According to DFT (r2SCAN), neutral H at an interstitial site in NiFeHf6 (C2/m) (32 atoms/cell) has a D(E) averaged from about 0.4 eV below to about 0.4 eV above EF of 0.940 states/eV per atom. At the optB86b-vdW level, Pd2PtTe4Se2 (Cm) (remark: doubtful: the average over energy may be far from the value at the Fermi level itself, and can even change the other way) shows a D(E) averaged from about 0.4 eV below to about 0.4 eV above EF of 0.417 states/eV per atom. At the DFT (PBEsol) level, Bi5PbSnBa4 (Pm) shows a D(E) averaged from about 0.4 eV below to about 0.4 eV above EF of 0.489 states/eV per atom, an isotropic shear modulus μ (Hill approximation) of 15.87 GPa, a modulus of elasticity (Hill average) of 41.36 GPa, a highest Gamma-point phonon wavenumber of the calculated cell of 139.4 cm-1, a Ba4Sn2Bi5–Ba4Pb2Bi5 mixing energy (P2/m endmembers as reference) of 0.561 meV atom⁻¹ and a Poisson's ratio from the Hill-averaged bulk and shear moduli of 0.303. At the vdW-DF2 level, a neutral Pt-on-Ge antisite in Zr2PtGe2 (P4/mbm) (30-atom cell) (remark: doubtful: the average over energy may be far from the value at the Fermi level itself, and can even change the other way) shows a D(E) averaged from about 0.4 eV below to about 0.4 eV above EF of 0.502 states/eV per atom. According to HSE03, a neutral missing P atom in Ta2BP (P63/mmc) (32 atoms/cell) has a D(E) averaged from about 0.4 eV below to about 0.4 eV above EF of 0.239 states/eV per atom. At the r²SCAN+D3(BJ) level, Sn2Se3 (tin sesquiselenide) (R-3m) shows a D(E) averaged from about 0.4 eV below to about 0.4 eV above EF of 0.390 states/eV per atom. According to SOGGA, Ni6HfSi6 (P6/mmm) has a D(E) averaged from about 0.4 eV below to about 0.4 eV above EF of 0.538 states/eV per atom. At the r²SCAN+SOC level, a neutral Sr vacancy in Sr2CaLaIr (P4/mmm) (30-atom cell) shows a D(E) averaged from about 0.4 eV below to about 0.4 eV above EF of 0.857 states/eV per atom. According to mBEEF, Mo substituting for Ti in 1T-TiSe2 (P-3m1) (1 in 9) has a D(E) averaged from about 0.4 eV below to about 0.4 eV above EF of 0.251 states/eV per atom, a spin polarisation near the Fermi level of 30.52 %, a net spin magnetization integrated over the cell of 2.303 μB and a largest local spin magnetic moment μ_spin of 1.809 μB. According to r²SCAN+SOC, CsCuAs (C2/m) has a D(E) averaged from about 0.4 eV below to about 0.4 eV above EF of 0.576 states/eV per atom. At the hybrid DFT (HSE06) level, HfCo2Si2 (I4/mmm) shows a D(E) averaged from about 0.4 eV below to about 0.4 eV above EF of 0.286 states/eV per atom. According to DFT (r2SCAN), Al substituting for Si in SiTe (R-3m) (1 in 14) has a D(E) averaged from about 0.4 eV below to about 0.4 eV above EF of 0.103 states/eV per atom. According to rev-vdW-DF2, Hf4Nb2C3N3 (P2/m) has a D(E) averaged from about 0.4 eV below to about 0.4 eV above EF of 0.279 states/eV per atom. At the r²SCAN+rVV10 level, a neutral missing Ge atom (site 1 of 3) in Ge5Te6 (C2/m) (33 atoms/cell) shows a D(E) averaged from about 0.4 eV below to about 0.4 eV above EF of 0.527 states/eV per atom. At the r²SCAN-L level, ordered FeS0.5Te0.375Se0.125 (I4mm) shows a D(E) averaged from about 0.4 eV below to about 0.4 eV above EF of 0.749 states/eV per atom. According to BLYP, InAg5 (P-62m) has a D(E) averaged from about 0.4 eV below to about 0.4 eV above EF of 0.275 states/eV per atom. According to DFT (PBEsol), W13ZrB14 (C2) has a D(E) averaged from about 0.4 eV below to about 0.4 eV above EF of 0.367 states/eV per atom. At the AM05 level, SnGe6 (R-3m) shows a D(E) averaged from about 0.4 eV below to about 0.4 eV above EF of 0.064 states/eV per atom. According to r²SCAN-L, Sc3N2 (P-3m1) has a D(E) averaged from about 0.4 eV below to about 0.4 eV above EF of 0.381 states/eV per atom. According to hybrid DFT (HSE06), Nb incorporated on the Cu sublattice in T′-phase lanthanum copper oxide (1 of 5 replaced) has a D(E) averaged from about 0.4 eV below to about 0.4 eV above EF of 0.141 states/eV per atom. At the DFT (PBEsol) level, Hf3Si2 (P4/mbm) shows a D(E) averaged from about 0.4 eV below to about 0.4 eV above EF of 0.651 states/eV per atom. According to DFT (r2SCAN), Ni3Sb (I4/mmm) has a D(E) averaged from about 0.4 eV below to about 0.4 eV above EF of 0.750 states/eV per atom. At the SCAN+rVV10 level, Pb incorporated on the As sublattice in Fe3As (Pm-3n) (1 of 8 replaced) shows a D(E) averaged from about 0.4 eV below to about 0.4 eV above EF of 0.516 states/eV per atom, a spin polarisation near the Fermi level of -51.38 %, a net spin magnetization integrated over the cell of 61.24 μB and a largest local spin magnetic moment μ_spin of 2.604 μB. According to mBEEF, a neutral missing Ni atom (site 2 of 2) in Ni3GeSe4 (I-42m) (32 atoms/cell) has a D(E) averaged from about 0.4 eV below to about 0.4 eV above EF of 0.808 states/eV per atom. At the r²SCAN+rVV10+SOC level, CaLa2SnN (P4/mmm) shows a D(E) averaged from about 0.4 eV below to about 0.4 eV above EF of 0.446 states/eV per atom. According to hybrid DFT (HSE06), AlZn3Pt4Sr2 (P-4m2) has a D(E) averaged from about 0.4 eV below to about 0.4 eV above EF of 0.270 states/eV per atom, an isotropic shear modulus μ (Hill approximation) of 30.35 GPa, a modulus of elasticity (Hill average) of 82.39 GPa, an elastic stiffness constant C11 of 138.3 GPa, an elastic stiffness constant C12 of 58.17 GPa and an elastic stiffness constant C13 of 84.33 GPa. At the DFT (r2SCAN) level, Sn incorporated on the Ti sublattice (site 1 of 3) in Ti5MgN6 (C2/m) (1 of 15 replaced) shows a D(E) averaged from about 0.4 eV below to about 0.4 eV above EF of 0.294 states/eV per atom. According to DFT (PBEsol), O incorporated on the N sublattice (site 3 of 6) in W2Ta5CN6 (P3m1) (O doping level: 4.17%) has a D(E) averaged from about 0.4 eV below to about 0.4 eV above EF of 0.303 states/eV per atom. At the DFT (PBEsol) level, BaSrGa2Al2 (P4mm) shows a D(E) averaged from about 0.4 eV below to about 0.4 eV above EF of 0.351 states/eV per atom. At the hybrid DFT (HSE06) level, Cd incorporated on the Cu sublattice (site 2 of 2) in In2Cu2NiPdZr2 (P-4m2) (1 of 8 replaced) shows a D(E) averaged from about 0.4 eV below to about 0.4 eV above EF of 0.264 states/eV per atom. According to DFT (r2SCAN), Cu substituting for Al in B20 PtAl (P213) (1 in 16) has a D(E) averaged from about 0.4 eV below to about 0.4 eV above EF of 0.297 states/eV per atom. At the r²SCAN+SOC level, In incorporated on the Zn sublattice (9-fold site) in Zn3Pt2Ge2 (P63/mmc) (1 of 18 replaced) shows a D(E) averaged from about 0.4 eV below to about 0.4 eV above EF of 0.269 states/eV per atom.